## FePt8Ga2 (C2/m)
r²SCAN results
mean Bader basin volume (Fe): 9.9 Å³
mean Bader basin volume (Pt): 16.8 Å³
mean Bader basin volume (Ga): 10.1 Å³

## CrO6PaRa2 (Fm-3m)
r2SCAN+U results
mean Bader basin volume (Ra): 24.6 Å³
mean Bader basin volume (Cr): 8.1 Å³
mean Bader basin volume (Pa): 15.0 Å³
mean Bader basin volume (O): 13.2 Å³

## B2GeMg2Rh5 (P4/mbm)
r²SCAN results
mean Bader basin volume (Mg): 5.3 Å³
mean Bader basin volume (Rh): 17.7 Å³
mean Bader basin volume (Ge): 12.8 Å³
mean Bader basin volume (B): 7.4 Å³

## In5Mg8Ni (I-4)
r²SCAN results
mean Bader basin volume (Mg): 8.4 Å³
mean Bader basin volume (Ni): 46.2 Å³
mean Bader basin volume (In): 40.3 Å³

## K2UAsS5 (Cmc21)
r2SCAN+rVV10 results
mean Bader basin volume (K): 21.1 Å³
mean Bader basin volume (U): 19.1 Å³
mean Bader basin volume (As): 20.4 Å³
mean Bader basin volume (S): 32.8 Å³

## La4Si7 (C222_1)
r²SCAN results
mean Bader basin volume (La): 22.9 Å³
mean Bader basin volume (Si): 23.4 Å³

## Cs2HfO12Te3 (R-3m)
r²SCAN results
mean Bader basin volume (Cs): 34.8 Å³
mean Bader basin volume (Hf): 9.8 Å³
mean Bader basin volume (Te): 8.4 Å³
mean Bader basin volume (O): 14.3 Å³

## Sr2Pt4AgIn3 (P-4m2)
r²SCAN results
mean Bader basin volume (Sr): 18.8 Å³
mean Bader basin volume (Pt): 26.6 Å³
mean Bader basin volume (Ag): 20.1 Å³
mean Bader basin volume (In): 19.9 Å³

## Ca2CoCuN (P4/mmm)
r²SCAN results
mean Bader basin volume (Ca): 13.6 Å³
mean Bader basin volume (Co): 18.6 Å³
mean Bader basin volume (Cu): 28.1 Å³
mean Bader basin volume (N): 13.6 Å³

## C6MgTa5 (C2/m)
r²SCAN results
mean Bader basin volume (Mg): 4.5 Å³
mean Bader basin volume (Ta): 10.7 Å³
mean Bader basin volume (C): 12.5 Å³

## CoGa2La5 (Pbam)
r²SCAN results
mean Bader basin volume (La): 27.2 Å³
mean Bader basin volume (Co): 27.1 Å³
mean Bader basin volume (Ga): 34.1 Å³

## Mo6O11 (P-1)
r2SCAN+U results
mean Bader basin volume (Mo): 11.3 Å³
mean Bader basin volume (O): 12.1 Å³

## ZrHI3 (Ima2)
r2SCAN+rVV10 results
mean Bader basin volume (Zr): 14.1 Å³
mean Bader basin volume (H): 7.7 Å³
mean Bader basin volume (I): 50.4 Å³

## Y6CuAu5 (Cmmm)
r²SCAN results
mean Bader basin volume (Y): 15.8 Å³
mean Bader basin volume (Cu): 24.0 Å³
mean Bader basin volume (Au): 30.8 Å³

## Se16Ti45 (C2/m)
r²SCAN results
mean Bader basin volume (Ti): 14.3 Å³
mean Bader basin volume (Se): 22.5 Å³

## SnZn12 (I4/mmm)
r²SCAN results
mean Bader basin volume (Zn): 14.9 Å³
mean Bader basin volume (Sn): 23.9 Å³

## SrAg10Al2 (Fmmm)
r²SCAN results
mean Bader basin volume (Sr): 18.9 Å³
mean Bader basin volume (Ag): 20.1 Å³
mean Bader basin volume (Al): 12.1 Å³

## Hf6VIr5 (Cmmm)
r²SCAN results
mean Bader basin volume (Hf): 12.9 Å³
mean Bader basin volume (V): 14.2 Å³
mean Bader basin volume (Ir): 23.0 Å³

## C16H15N2O3P (P-1)
r2SCAN+rVV10 results
mean Bader basin volume (C): 10.9 Å³
mean Bader basin volume (H): 5.5 Å³
mean Bader basin volume (P): 3.4 Å³
mean Bader basin volume (O): 17.9 Å³
mean Bader basin volume (N): 15.0 Å³

## Al2MgMnPt4 (R-3m)
r²SCAN results
mean Bader basin volume (Mg): 4.8 Å³
mean Bader basin volume (Mn): 9.7 Å³
mean Bader basin volume (Pt): 23.1 Å³
mean Bader basin volume (Al): 5.5 Å³

## In4La6Pt13 (Im-3m)
r²SCAN results
mean Bader basin volume (La): 20.6 Å³
mean Bader basin volume (Pt): 22.7 Å³
mean Bader basin volume (In): 18.0 Å³

## CoNi3Y2 (R-3m)
r²SCAN results
mean Bader basin volume (Y): 14.5 Å³
mean Bader basin volume (Ni): 15.6 Å³
mean Bader basin volume (Co): 15.4 Å³

## Nb6Sn6Zr (P6/mmm)
r²SCAN results
mean Bader basin volume (Zr): 17.8 Å³
mean Bader basin volume (Nb): 17.0 Å³
mean Bader basin volume (Sn): 25.6 Å³

## NiO20P4Ti4 (P2_1/c)
r2SCAN+U results
mean Bader basin volume (Ni): 9.0 Å³
mean Bader basin volume (Ti): 6.9 Å³
mean Bader basin volume (P): 2.7 Å³
mean Bader basin volume (O): 15.0 Å³